Crystal & Symmetry & System & Theory & Remark & Result \\
\hline
reaction tmeda* → CH3N(CH3)CH2CHN(CH3)CH3* + H* on Al/Ni-terminated NiAl(110) & - & tmeda: tetramethylethylenediamine & RPBE//rev-vdW-DF2 & the reactant is unbound in this method, so this means little & reaction barrier measured from the adsorbed reactant 1.33 eV \\
organosilicate glass (SiCOH) with CH2 as a quarter of its bridges (modelled as Si32C16O48H32) & - & one NO molecule, at one cell's lowest site, centred 2.94 Å from the nearest atom of the undisturbed glass, closest contact N to H 2.64 Å & PBE0-D3(BJ) on r²SCAN+rVV10 geometries & not checked against measurements; the glass is a bond-switching model; the search can miss sites where the gas takes an electron or reacts & insertion energy (from the gas phase, negative when bound) -0.30 eV \\
amorphous Si$_{3}$N$_{4}$, surface groups: 4.3 NH$_{2}$/nm² + 4.3 NH/nm² & - & reaction [C4H11O3Si]* + Mo(CO)6 → [C4H11O3Si]Mo(CO)5* + CO at a full inhibitor layer of butyltrihydroxysilane (bound by Si(nBu)(OH)3 + NH2* → SiC4H11O3* + NH3; 3.4 per nm²), less one molecule per cell,, 1.16 nm² cell, gas at 10 Pa & transition-state theory on optB88-vdW//r²SCAN+rVV10 & not checked against measurements; an unconfirmed saddle; its edge-sharing tetrahedra may be unusually reactive; one patch of a glass that a learned potential made; the reference layer relaxed to a lower form; the slab has a lower form; with estimated vibrations & Arrhenius activation energy of the surface reaction starting from the adsorbed state at 250 °C 1.39 eV; common logarithm of the forward reaction rate coefficient (per second, from the adsorbed state) at 250 °C -1.8; log k$_{b}$ (base 10, backward reaction, s⁻¹) at 250 °C 6.9; log10 of the reactive sticking coefficient at 250 °C -8.6 \\
Si(111) terminated with one H per outermost Si atom & - & etch step (*Si)GeH(OH)2 + H2O(g) → *SiH + GeH(OH)3(g) (H2O breaking the last Ge-Si back bond), 1.15 nm² cell & ωB97M-V//r²SCAN+rVV10 & not checked against measurements & E$_{ads}$ before reaction (negative = bound) -0.38 eV; reaction energy ΔE = E(separated products) − E(separated reactants) 0.12 eV; energy of reaction from the isolated reactants to the adsorbed products, without desorption -0.13 eV; reaction energy of the product desorption step 0.24 eV \\
4H-SiC & - & B–B complex (B$_\text{C}$–B$_\text{C}$), 4H polytype, charge +1, spin 1/2, on the quasi-cubic site of C and the quasi-cubic site of C, about C1 symmetry, nucleus: C with 4 Si at 1.84 to 1.91 Å, 3.12 Å from the atom with the most spin & PBEsol on HSE06 geometries & probably depends on the cell's size & A$_{iso}$(¹³C) 2.96 MHz; anisotropic ¹³C HFC A$_{aniso}$ (A∥ = A$_{iso}$ + 2A_aniso) 4.69 MHz; Voronoi spin population of the atom 0.041 electrons \\
rutile TiO$_{2}$ supercell (16 formula units) containing 1 oxygen vacancy and 2 Ga substituting for Ti & - & lowest arrangement found, stress-free, space group Cm, the ideal rutile cell's axes a ≤ b & PBEsol & not checked against measurements; functionals disagree on how polar it is; undoped rutile TiO2 comes out much too soft; includes local shifts around the defects & avg. Ti polar shift ∥ a 0.020 Å; mean Ti polar displacement ⟨u$_{b}$⟩ 0.020 Å; mean polar displacement Δ_Ti along c 0.057 Å \\
the gas-phase dissociation ZnCl(NiPr2) → ZnCl + NiPr2 & - & - & r²SCAN-D4//ωB97X-D3(BJ) & not checked against measurements & bond dissociation energy D_0 2.84 eV \\
Ag & Fm$\bar{3}$m & adsorbed atomic Cl on the (111) surface, unreconstructed, with the A step (close-packed, with a square microfacet), on the vicinal (557) surface with terraces 14.1 Å wide, one Cl per 8.6 Å of step, with Cl at the step, in an hcp hollow, bonded to 2 Ag of the step's edge and 1 Ag of the terrace & RPBE on rescaled PBEsol geometries & not checked against measurements & energy relative to the most stable terrace site -0.15 eV \\
rutile phase of TiO$_{2}$ & - & (110) film clamped to the lattice of IrO2, space group Cmm2, the ideal rutile cell's axes a ≤ b, single domain at 0 K and fixed strain & r²SCAN+rVV10 with PBEsol's Born charges and ε∞ & this method missed its lab check; the cell is polar, so this may be a frozen ferroelectric's response; undoped rutile TiO2 comes out much too soft & smallest principal value of the zero-frequency dielectric tensor 49.5; intermediate principal static dielectric constant 77.3; static dielectric constant ε$_{s}$ (largest principal component) 94.8 \\
amorphous phase of InGaZnO$_{4}$ (270 K/ps quench) & - & Ga atom (bonded to 4 O; 2.46 Å from the defect) at interstitial H (charge -1; as a hydroxyl; nearest metals Ga at 2.5 Å, In at 2.7 Å, Zn at 3.0 Å, In at 3.4 Å and In at 3.5 Å) & HSE06 on r²SCAN geometries & such values missed their lab check; a learned potential made the glass; it may ionize in a larger cell; metals trap two of the electrons, and in HSE06 such forms are almost never as stable as charge +1 & ⁷¹Ga quadrupole coupling C_Q (eQV_zz/h) -15.9 MHz \\
GaAs & - & Bi-on-Ga substitution (Bi$_\text{Ga}$), neutral & r²SCAN & - & isotropic on-site force constant of Bi 9.5 eV/Å² \\
wurtzite-structure AlN containing 16.7 at.% calcium and 16.7 at.% hafnium relative to total cations & - & (0001) film at -2% biaxial strain, one quasi-random Al32Ca8Hf8N48 cell & r²SCAN+rVV10 & - & Bader charge of Al (average) 2.49 e; Bader charge of Ca (average) 1.42 e; Bader charge of Hf (average) 2.29 e; Bader charge of N (average) -2.28 e \\
hydroxyl-terminated α-Al$_{2}$O$_{3}$(0001), 15.3 bridging OH per nm² & - & reaction O-H* + HfCl4 → O-HfCl3* + HCl (first ligand exchange), 1.37 nm² cell & r²SCAN+rVV10 & this method missed its lab check on barriers; other bonds change too & reverse activation energy from the adsorbed products 0.89 eV \\
Si(NiPr$_{2}$) + H channel of gas-phase SiH(NiPr$_{2}$) dissociation & - & - & r²SCAN-D4//ωB97X-D3(BJ) & not checked against measurements & bond dissociation energy D_0 3.07 eV \\
amorphous 10:1:1 indium-gallium-zinc oxide & - & In atom (neighbours O at 2.08, 2.11, 2.14, 2.14 and 2.20 Å; nearest metal In at 3.15 Å; 2.43 Å from the defect) at an O vacancy (charge +2; the missing O was bonded to 4 In; nearest metals In at 2.3 Å, In at 2.4 Å, In at 2.4 Å, In at 2.8 Å and In at 3.4 Å) & r²SCAN & not checked against measurements; a learned potential made the glass; without the cell's charged background, about 0.2 eV higher per unit of positive charge; with the core hole its sign may differ & initial-state contribution to the In 1s binding energy shift from the average over In atoms in the defect-free film 0.29 eV; initial-state contribution to the In 1s binding energy shift, referenced to the same atom with no defect present 0.43 eV \\
a Si dangling bond (backed by two O and one Si) near the interface of SiO2 on Si0.75Ge0.25(110) strained to Si & - & 1.4 Å into the amorphous SiO2 from interface 1, total charge 0, reaction: Si-H → bare Si + H on a nearby anion & HSE06 + transition-state theory with a kT/h prefactor & one path at one site in one model; this method missed its lab check & log10 of the zero-point-energy-corrected forward reaction frequency in Hz (s⁻¹) at 125 °C -29.5; log10 of the zero-point-energy-corrected forward reaction frequency in Hz (s⁻¹) at 400 °C -11.9; log10(k$_{rev}$/s⁻¹) with zero-point energy correction at 125 °C 3.0; log10(k$_{rev}$/s⁻¹) with zero-point energy correction at 400 °C 7.3 \\
ScI⁻ + I dissociation channel of isolated ScI$_{2}$⁻ & - & - & ωB97M-V//ωB97X-D3(BJ) & not checked against measurements; spin-contaminated & energy of dissociation at 0 K 4.02 eV \\
C$_{2}$H$_{6}$ adsorbed on Ru(0001) with an O precoverage of 11.8 nm⁻² & - & 1.02 nm² cell & r²SCAN+rVV10//rev-vdW-DF2 & the same calculation in rev-vdW-DF2 missed its lab check on clean surfaces & adsorbate binding energy (negative = attractive) -0.29 eV; change in adsorption energy relative to the clean surface (positive = weaker binding) 0.09 eV \\
Ge-doped m-ZrO$_{2}$ (P21/c), 6.25 cat% Ge & - & clamped to the polar phase's (111) plane at +2% biaxial strain, in its own lowest orientation, one quasi-random Zr30Ge2O64 cell & PBEsol & not checked against measurements; the polar phase is strongly distorted & ΔE vs. polar Pca21 film -3.3 meV per formula unit \\
Y$_{2}$RhSi$_{3}$ & P6$_{3}$/mmc & r2SCAN structure & LAK + Boltzmann transport with a constant mean free path & the same calculation in r2SCAN missed its lab check & ordinary R$_{H}$ at 295 K (H ∥ a, low-field limit, negative if electron-like) 2.56 ×10⁻¹⁰ m³/C; low-field ordinary Hall coefficient R$_{H}$ at 295 K for B ∥ c 20.2 ×10⁻¹⁰ m³/C; 295 K ordinary Hall coeff. (low field, avg. over directions, − for electrons, + for holes) 8.44 ×10⁻¹⁰ m³/C \\
amorphous In-Ga-Zn oxide (In:Ga:Zn = 2:1:1) & - & Ga atom (bonded to 4 O; 2.53 Å from the defect) at interstitial H (charge -1; as a hydroxyl; nearest metals Ga at 2.5 Å, Ga at 2.6 Å, In at 2.8 Å, Ga at 3.1 Å and Ga at 3.1 Å) & r²SCAN & not checked against measurements; a learned potential made the glass; it may ionize in a larger cell; metals trap two of the electrons, and in HSE06 such forms are almost never as stable as charge +1; includes a lasting rearrangement of the glass; without the cell's charged background, about 0.2 eV higher per unit of positive charge; with the core hole its sign may differ & initial-state contribution to the Ga 1s binding energy shift from the average over Ga atoms in the defect-free film 0.12 eV; initial-state contribution to the Ga 1s binding energy shift, referenced to the same atom with no defect present 0.07 eV \\
hydroxylated ($\bar{1}$11) face of monoclinic-phase ZrO$_{2}$ bearing 4.5 bridging OH groups per square nanometer & - & Cl atom (in Cl3Hf; bonded to Hf, and to Zr of the surface; accepting an H bond from O) of the adsorbed product of the step O-H* + HfCl4 → O-HfCl3* + HCl, coverage 0.75 per nm² & HSE06 ΔSCF on r²SCAN+rVV10 geometries & not checked against measurements; the product may have lower forms & Cl 2p3/2 CLS vs. Hf-bonded Cl in gas-phase HfCl$_{4}$ -2.67 eV \\
gaseous InCl3(NHMe2) & - & - & PBE0-D3(BJ) & - & molecular dipole 6.26 D; ε$_{HOMO}$ -8.66 eV; theoretical ΔE$_{HOMO}$-LUMO 7.05 eV; zero-point vibrational energy (ZPVE) 260.7 kJ/mol; standard entropy S° at 298 K 449 J/(mol K); harmonic wavenumber of the strongest infrared band 367 cm^-1 \\
bare Mo(110) surface & - & surface Mo atom (bonded to 10 Mo, and to Cl of the adsorbate; 0.1 Å above the adsorbate-free surface's top heavy atom; one of 2 alike) beside intact adsorbed Si(nPr)Cl3, coverage 0.89 per nm² & r²SCAN on r²SCAN+rVV10 geometries & at best metastable, as a reacted form is lower & initial-state Bader charge of Mo (no core hole) 0.05 e; QTAIM charge of Mo in the presence of the core hole, including the hole's charge -0.38 e \\